Simulation summary

* gaseous Si(OMe)3(dmp)⁺, doublet, cation of: (3-dimethylaminopropyl)trimethoxysilane: ωB97X-D3(BJ) q_Hirshfeld(Si) 0.51 e, Hirshfeld charge on each methoxy ligand -0.10 e, Hirshfeld charge on the 3-dimethylaminopropyl ligand 0.80 e, spin population (Hirshfeld) of the silicon atom 0.00, integrated Hirshfeld spin density on each methoxo ligand 0, Hirshfeld spin population on the 3-dimethylaminopropyl ligand 0.98
* gaseous SiF3(iPr-amd)⁻, doublet, anion of: (N,N'-diisopropylacetamidinato)trifluorosilane: ωB97X-D3(BJ) (remark: the ion is at best metastable) q_Hirshfeld(Si) 0.47 e, minimum Hirshfeld charge on a single F atom -0.27 e, most positive F net atomic charge by Hirshfeld partitioning -0.25 e, Hirshfeld charge on the iPr-amd (N,N'-diisopropylacetamidinato) ligand -0.70 e, spin population (Hirshfeld) of the silicon atom 0.04, Hirshfeld spin on each F 0.00